Formula & Space group & Case & Method & Remark & Formation energy of a close antisite pair [eV] \\
\hline
orthorhombic VPd₂ & #71 & palladium–vanadium anti-site defect pair, charge: 0 & r2SCAN & - & 0.86 \\
zircon (ZrSiO₄) & - & silicon–zirconium anti-site defect pair, charge: 0 & r2SCAN & - & 7.73 \\
EuMoO4F & P21/c & Eu and Mo on each other's sites, charge: 0 & r2SCAN & - & 4.87 \\
Sr4Te3S & P2/c & Sr and Te on each other's sites, charge: 0 & r²SCAN+rVV10 & ends as another defect, in which an exchanged atom lies far from the site that it was given & 9.15 \\
half-Heusler NbCoSb & #216 & niobium–antimony anti-site defect pair, charge: 0 & r2SCAN & - & 0.21 \\